Simulation summary

## (110) Al4CuNi5 surface (space group P4/mmm, tetragonal), 8.1 Å slab
HSEsol results
remark: doubtful: it includes the strain energy of another functional's geometry
E_surf: 1.94 J/m2

## Pd7Ni5 (space group C2/m), (100) surface, 10.9 Å film
MACE-MPA-0 (machine-learned potential) results
E_surf: 1.64 J/m2

## Hf5N7NbTi (space group R3m, rhombohedral), Sn_Hf (site 4 of 5), doped with 6.67% tin
r²SCAN results
lattice parameter a: 3.180 angstrom
c lattice constant: 54.60 angstrom
mean distance between the dopant and its 6 nearest neighbours: 2.386 angstrom
change in average atomic volume: 1.640 %

## spinel MgV2O4 (space group Fd-3m), Ca substituting for V, 25% Ca
HSEsol results
remark: not the ground state
total spin magnetic moment of the cell: 5 μB
largest local magnetic moment (spin contribution): 1.571 μB

## MoO10TiV2 (space group P4, tetragonal), neutral Vac_O (next to 1 Mo and 1 V), 28 atoms/cell
r²SCAN results
mean outward NN displacement Δr around the defect: 0.030 angstrom
maximum host-atom displacement Δr_max: 0.826 angstrom

## CrV (space group Imma, orthorhombic)
GGA-PBEsol results
formation energy from the elements: -0.09 eV per atom

## ordered Na0.25Li0.75TiIrSn (space group P-43m, cubic)
MACE-MPA-0 (machine-learned potential) results
V/N: 15.9 Å³ per atom

## Mo5N6W (space group R32, rhombohedral), Sb_Mo (site 1 of 3), on 1 of 20 sublattice sites
GGA-PBEsol results
energy of substitution: 3.92 eV

## ordered SnSe1.5Te0.5 (space group Pm, monoclinic), neutral Se_Te, supercell size: 24 atoms, reference: pure elements
r2SCAN+D3(BJ)-ATM results
ΔEf: -0.56 eV

## ordered Hg0.5Zn0.5S0.5Te0.25Se0.25 (space group Cm, monoclinic)
vdW-DF-C09 results
theoretical energy gap: 0.00 eV

## PtNiC6N6 (space group Fm-3m)
HSE results
theoretical largest gap near EF: 5.613 eV
theoretical energy of the lowest unoccupied state relative to the highest occupied state: 5.613 eV
largest local magnetic moment (spin contribution): 1.723 μB

## ordered BaIn2.5Ga1.5 (space group P-4m2, tetragonal), neutral V_Ga (4-fold site), supercell size: 30 atoms, reference: pure elements
BEEF-vdW results
remark: doubtful: it includes the strain energy of another functional's geometry
ΔEf: 0.59 eV

## ordered Ga0.5Al1.5BAs3 (space group P3m1, trigonal), Se_As (site 3 of 6), on 1 of 24 sublattice sites
HSE results
theoretical largest gap near EF: 0.735 eV
theoretical energy of the lowest unoccupied state relative to the highest occupied state: 0.000 eV

## SnHgS2 (space group P-1)
GGA-PBEsol results
Debye temperature (elastic): 185.9 K

## Mo2RuV3 (space group Cmmm, orthorhombic)
r²SCAN results
V/N: 14.0 Å³ per atom

## NiRuY2 (space group P4/mmm, tetragonal), Lu_Y, on 1 of 16 sublattice sites
r²SCAN results
lattice parameter a: 3.395 angstrom
c lattice constant: 6.682 angstrom
mean distance between the dopant and its 8 nearest neighbours: 2.895 angstrom
change in average atomic volume: -0.495 %

## Cd4ZnS3Se2 (space group Cm)
HSE results
theoretical energy gap: 1.82 eV

## N3NbTa2 (space group P-6, hexagonal), Zr_Ta (3-fold site), on 1 of 12 sublattice sites
GGA-PBEsol results
density of states within about 0.4 eV of the Fermi energy: 0.097 states/eV per atom

## (11-20) GeO6SrTe surface (space group P312, trigonal), 7.6 Å slab
LDA results
remark: doubtful: it includes the strain energy of another functional's geometry
E_surf: 1.55 J/m2

## Br2HfS2 (space group C2/m, monoclinic), atomically thin sheet, layer count 1
r2SCAN+D3(BJ) results
formation energy from the elements: -1.44 eV per atom

## Ga2InZr2 (space group P4/mbm, tetragonal)
r²SCAN results
density of states within about 0.4 eV of the Fermi energy: 0.447 states/eV per atom

## Co4CuZr (space group F-43m, cubic), Pd_Cu, on 1 of 4 sublattice sites
PBEsol+DMFT results
largest persistent d-electron local moment in the paramagnet: 0.605 μB
max. instantaneous d moment: 1.538 μB

## AuNi5Te8 (space group I-4m2)
HSE results
density of states within about 0.4 eV of the Fermi energy: 0.465 states/eV per atom

## RbK2I3 (space group P-3m1)
PET-MAD-S 1.6 (machine-learned potential) results
V/N: 46.3 Å³ per atom